DFT results

an unsupported (100) nanosheet of 2 cation layers taken from the Pbcn polymorph of GeO2 (isostructural with α-PbO2) (indexed on a 4.3 × 5.3 × 4.8 Å cell, bare) was studied in one-shot HSE06 on r2SCAN+rVV10 orbitals and geometries (remark: not checked against measurements), where its total energy of the uncleaved crystal relative to that of bulk rutile (space group P42/mnm) equals 115 meV per cation.